Computed values

Q: What does HSE give for substitutional zinc next to a carbon interstitial in diamond cubic silicon [Fd-3m] (charge -1, spin 1/2, about C2v symmetry, nucleus: Si with 4 Si at 2.34 to 2.36 Å, 5.2 Å from the atom with the most spin, mean of 4 alike) (remark: a lower, rearranged state exists)?
A: The net unpaired spin inside the atomic Voronoi polyhedron is 0.013 electrons, the s-orbital spin population in the atom's PAW sphere is 0.002 electrons and the l = 1 component of the spin population in the atom's PAW sphere is 0.004 electrons.